First-principles data

* TeSO4 (#9): r²SCAN+rVV10, harmonic lowest r2SCAN phonon frequency at zone-boundary points q = G/2 (negative if imaginary) 40 cm^-1, highest zone-centre mode frequency from r²SCAN, neglecting LO–TO splitting 1007 cm^-1, lowest zone-center optical phonon frequency from r2SCAN (imaginary modes shown as negative) 81 cm^-1, mean phonon wavenumber at the r²SCAN level 393 cm^-1, r2SCAN zero-point vibrational energy 73.1 meV per atom, upper bound over lower bound of the lowest forbidden phonon frequency range (DFT-r2SCAN, 1 if there is none) 1.06
* AgGe4Te5 (#139): r²SCAN+rVV10, harmonic lowest r2SCAN phonon frequency at zone-boundary points q = G/2 (negative if imaginary) -86 cm^-1, highest zone-centre mode frequency from r²SCAN, neglecting LO–TO splitting 128 cm^-1, lowest zone-center optical phonon frequency from r2SCAN (imaginary modes shown as negative) -82 cm^-1, max. phonon freq. (r2SCAN) 167 cm^-1, largest-magnitude imaginary frequency in the r2SCAN phonon spectrum (shown as negative, 0 if none) -86 cm^-1
* Rb2TeSe4 (C2/m): r²SCAN+rVV10, harmonic lowest r2SCAN phonon frequency at zone-boundary points q = G/2 (negative if imaginary) 29 cm^-1, highest zone-centre mode frequency from r²SCAN, neglecting LO–TO splitting 256 cm^-1, lowest zone-center optical phonon frequency from r2SCAN (imaginary modes shown as negative) 41 cm^-1, mean phonon wavenumber at the r²SCAN level 104 cm^-1, r2SCAN zero-point vibrational energy 19.2 meV per atom, upper bound over lower bound of the lowest forbidden phonon frequency range (DFT-r2SCAN, 1 if there is none) 1.54
* MgZnSe2 (Pmn21): r²SCAN+rVV10, harmonic lowest r2SCAN phonon frequency at zone-boundary points q = G/2 (negative if imaginary) 30 cm^-1, highest zone-centre mode frequency from r²SCAN, neglecting LO–TO splitting 313 cm^-1, lowest zone-center optical phonon frequency from r2SCAN (imaginary modes shown as negative) 61 cm^-1, mean phonon wavenumber at the r²SCAN level 174 cm^-1, r2SCAN zero-point vibrational energy 32.4 meV per atom, upper bound over lower bound of the lowest forbidden phonon frequency range (DFT-r2SCAN, 1 if there is none) 1.03
* Ca2V2O7 (P-1): r²SCAN+rVV10, harmonic lowest r2SCAN phonon frequency at zone-boundary points q = G/2 (negative if imaginary) 48 cm^-1, highest zone-centre mode frequency from r²SCAN, neglecting LO–TO splitting 955 cm^-1, lowest zone-center optical phonon frequency from r2SCAN (imaginary modes shown as negative) 59 cm^-1, mean phonon wavenumber at the r²SCAN level 389 cm^-1, r2SCAN zero-point vibrational energy 72.3 meV per atom, upper bound over lower bound of the lowest forbidden phonon frequency range (DFT-r2SCAN, 1 if there is none) 1.03
* TaSe3 (tantalum triselenide) (#11): r²SCAN+rVV10, harmonic lowest r2SCAN phonon frequency at zone-boundary points q = G/2 (negative if imaginary) 16 cm^-1, highest zone-centre mode frequency from r²SCAN, neglecting LO–TO splitting 263 cm^-1, lowest zone-center optical phonon frequency from r2SCAN (imaginary modes shown as negative) 53 cm^-1, mean phonon wavenumber at the r²SCAN level 159 cm^-1, r2SCAN zero-point vibrational energy 29.6 meV per atom, upper bound over lower bound of the lowest forbidden phonon frequency range (DFT-r2SCAN, 1 if there is none) 1
* TiSe3 (titanium triselenide) (#11): r²SCAN+rVV10, harmonic lowest r2SCAN phonon frequency at zone-boundary points q = G/2 (negative if imaginary) 14 cm^-1, highest zone-centre mode frequency from r²SCAN, neglecting LO–TO splitting 336 cm^-1, lowest zone-center optical phonon frequency from r2SCAN (imaginary modes shown as negative) 43 cm^-1, mean phonon wavenumber at the r²SCAN level 168 cm^-1, r2SCAN zero-point vibrational energy 31.2 meV per atom, upper bound over lower bound of the lowest forbidden phonon frequency range (DFT-r2SCAN, 1 if there is none) 1.18
* La2PoI2 (#164): r²SCAN+rVV10, harmonic lowest r2SCAN phonon frequency at zone-boundary points q = G/2 (negative if imaginary) 12 cm^-1, highest zone-centre mode frequency from r²SCAN, neglecting LO–TO splitting 146 cm^-1, lowest zone-center optical phonon frequency from r2SCAN (imaginary modes shown as negative) 52 cm^-1, mean phonon wavenumber at the r²SCAN level 83 cm^-1, r2SCAN zero-point vibrational energy 15.5 meV per atom, upper bound over lower bound of the lowest forbidden phonon frequency range (DFT-r2SCAN, 1 if there is none) 1.14
* Sc4SiTe3 (P2/c): r²SCAN+rVV10, harmonic lowest r2SCAN phonon frequency at zone-boundary points q = G/2 (negative if imaginary) 44 cm^-1, highest zone-centre mode frequency from r²SCAN, neglecting LO–TO splitting 347 cm^-1, lowest zone-center optical phonon frequency from r2SCAN (imaginary modes shown as negative) 66 cm^-1, mean phonon wavenumber at the r²SCAN level 169 cm^-1, r2SCAN zero-point vibrational energy 31.4 meV per atom, upper bound over lower bound of the lowest forbidden phonon frequency range (DFT-r2SCAN, 1 if there is none) 1.1